r2SCAN+rVV10 gives one CH4 molecule in organosilicate glass (SiCOH) with CH3/Si = 1 (Si22C22O33H66 model) (most stable location in one simulation box, center-to-nearest-atom distance in undisturbed glass: 2.07 Å, shortest H···H contact: 2.50 Å) (remark: not checked against measurements; the glass is a bond-switching model) a solution energy (from the free gas, negative if bound) of -0.24 eV and a zero-point correction to the solution energy of 0.04 eV.

PBEsol on rescaled r2SCAN geometries gives a H interstitial (H(i)) in titanium disilicide (space group Fddd, no. 70) (lowest-energy site, H referenced to gas-phase H2) (remark: not checked against measurements) a solution energy (without zero-point energy) of 0.32 eV and a solution energy (with zero-point energy from r2SCAN) of 0.40 eV.

rev-vdW-DF2 on r2SCAN+rVV10 geometries gives one He atom in Al2O3 glass (site of lowest insertion energy in one supercell, nearest atom of the unperturbed glass 2.5 Å from its center, tightest contact He–O 2.53 Å) (remark: not checked against measurements; a learned potential made the glass) a solution energy (from the free gas, negative if bound) of 0.18 eV.

r2SCAN+rVV10 on rescaled r2SCAN geometries predicts that carbon trapped by the aluminum vacancy in titanium aluminide (space group P4/mmm, no. 123) (C coordinated by 4 Ti and 1 Al, vacancy formation energy included, C referenced to diamond and removed Al to elemental Al) (remark: not checked against measurements; run without spin, though r2SCAN would give the crystal moments) has a solution energy (without zero-point energy) of 2.16 eV.

DD-PBE0 on r2SCAN geometries predicts that an extra Co atom in amorphous HfO2 (charge +2, Fermi level at mid-gap, mean over cells' lowest sites) (remark: not checked against measurements; a learned potential made the glass) has a solution energy (against a free Co atom) of -3.67 eV.

r2SCAN gives a B interstitial (B(i)) in rhodium aluminide (space group Pm-3m, no. 221) (B in its ground-state site, adjacent to 2 Rh and 4 Al, alpha-rhombohedral boron as the reference state) (remark: not checked against measurements) a solution energy (without zero-point energy) of 4.03 eV.

DD-PBE0 on r2SCAN geometries gives an extra Ga atom in amorphous SiBCN with 8% H (charge +1, Fermi level at mid-gap, mean over cells' lowest sites) (remark: not checked against measurements; the glass is a bond-switching model; the guest binds to a flaw of the glass in some cells; the glass settled further in some cells) a solution energy (against a free Ga atom) of -2.68 eV.

optB86b-vdW on r2SCAN geometries gives Mo on Zr's site in ZrB2 (space group P6/mmm) (remark: not checked against measurements; may not be converged with the cell's size) a solution energy (against bulk Mo and bulk Zr) of 2.42 eV.

optB86b-vdW on r2SCAN geometries gives substitutional Pt on the Ta site (Pt(Ta)) in tantalum carbide (space group Fm-3m, no. 225) (remark: not checked against measurements) a solution energy (against bulk Pt and bulk Ta) of 5.33 eV.

r2SCAN on r2SCAN+rVV10 geometries predicts that one Kr atom in P-doped amorphous SiO2 (PSG) with eight Si atoms for every P atom (simulation cell Si32P4O74) (site of lowest insertion energy in one supercell, nearest atom of the unperturbed glass 3.26 Å from its center, tightest contact Kr–O 3.29 Å) (remark: not checked against measurements; the glass is a bond-switching model) has a solution energy (from the free gas, negative if bound) of -0.05 eV.

PBEsol on r2SCAN geometries gives Na on W's site in WSi2 (space group I4/mmm) (remark: not checked against measurements; may not be converged with the cell's size) a solution energy (against bulk Na and bulk W) of 4.21 eV.

optB86b-vdW on r2SCAN geometries predicts that substitutional Pt on the N site (Pt(N)) in TiAlN2 (space group I41/amd, no. 141) (ordered alloy) (remark: not checked against measurements) has a solution energy (against bulk Pt and N2) of 8.11 eV.

rev-vdW-DF2 on r2SCAN+rVV10 geometries predicts that one HF molecule in densified amorphous SiO2 (at one cell's lowest site, centred 2.47 Å from the nearest atom of the undisturbed glass, closest contact H to O 1.57 Å) (remark: not checked against measurements; the glass is a bond-switching model) has a solution energy (from the free gas, negative if bound) of -0.31 eV.

RPBE on r2SCAN geometries predicts that Na on Co's site in CoSi2 (space group Fm-3m) (remark: not checked against measurements) has a solution energy (against bulk Na and bulk Co) of 4.84 eV.

HSE06 on r2SCAN geometries gives an added Ru atom in a-SiOCN (11% H) (charge state q = 0, lowest-energy site per supercell, averaged over supercells) (remark: not checked against measurements; the glass is a bond-switching model) a solution energy (against a free Ru atom) of -2.65 eV.

r2SCAN+rVV10 gives one NH3 molecule in a-SiN:H with 20 at.% H (Si44N62H26 model) (site of lowest insertion energy in one supercell, nearest atom of the unperturbed glass 2.23 Å from its center, tightest contact N–H 2.13 Å) (remark: not checked against measurements; the glass is a bond-switching model; for the intact gas, which may also react with the glass) a solution energy (from the free gas, negative if bound) of -0.82 eV and a zero-point correction to the solution energy of 0.07 eV.

PBEsol on r2SCAN geometries predicts that interstitially incorporated Fe in amorphous SiO2 (charge state q = 0, lowest-energy site per supercell, averaged over supercells) (remark: not checked against measurements; a learned potential made the glass) has a solution energy (against bulk Fe) of 3.93 eV and a solution energy (against a free Fe atom) of -1.73 eV.

r2SCAN gives chlorine trapped by the aluminum vacancy in scandium trialuminide (space group Pm-3m, no. 221) (Cl neighboring 8 Al and 4 Sc, vacancy creation included, reference states: Cl2(g) for added Cl, elemental aluminum for removed Al) (remark: not checked against measurements) a solution energy (without zero-point energy) of 1.46 eV and a solution energy (with zero-point energy) of 1.46 eV.

RPBE on r2SCAN geometries gives Pd on N's site in TiN (space group Fm-3m) (rich limits set by the pure elements or spontaneous vacancies, ignoring other compounds) (remark: not checked against measurements) a solution energy (Ti-rich, Pd from bulk Pd) of 3.94 eV and a solution energy (N-rich, Pd from bulk Pd) of 5.71 eV.

r2SCAN+rVV10 predicts that one triplet O2 molecule in Al2SiO5 glass (most stable location in one simulation box, center-to-nearest-atom distance in undisturbed glass: 2.39 Å, shortest O···O contact: 2.55 Å) (remark: not checked against measurements; a learned potential made the glass; the search can miss sites where the gas takes an electron or reacts) has a solution energy (from the free gas, negative if bound) of 0.44 eV and a zero-point correction to the solution energy of 0.05 eV.

PBEsol on r2SCAN geometries gives one Sr interstitial in organosilicate glass (SiCOH) with one CH3 per Si (in charge state +2, E_F = (E_VBM + E_CBM)/2, averaged over the most favourable site per cell) (remark: not checked against measurements; the glass is a bond-switching model) a solution energy (against bulk Sr) of -0.81 eV and a solution energy (against a free Sr atom) of -2.62 eV.

r2SCAN predicts that interstitially incorporated Al in amorphous InGaZnO4 (in charge state +3, E_F = (E_VBM + E_CBM)/2, averaged over the most favourable site per cell) (remark: not checked against measurements; a learned potential made the glass) has a solution energy (against bulk Al) of -6.65 eV and a solution energy (against a free Al atom) of -10.24 eV.

PBEsol on r2SCAN geometries predicts that one La interstitial in organosilicate glass (SiCOH) with one CH3 per Si (in charge state +2, E_F = (E_VBM + E_CBM)/2, averaged over the most favourable site per cell) (remark: not checked against measurements; the glass is a bond-switching model) has a solution energy (against bulk La) of 1.31 eV and a solution energy (against a free La atom) of -3.44 eV.

PBE0-D3(BJ) on r2SCAN+rVV10 geometries predicts that one NO molecule in 7 at.% F-doped silica glass (SiOF) modeled as Si36F8O68 (site of lowest insertion energy in one supercell, nearest atom of the unperturbed glass 2.82 Å from its center, tightest contact O–F 2.89 Å) (remark: not checked against measurements; the glass is a bond-switching model; the search can miss sites where the gas takes an electron or reacts) has a solution energy (from the free gas, negative if bound) of -0.26 eV.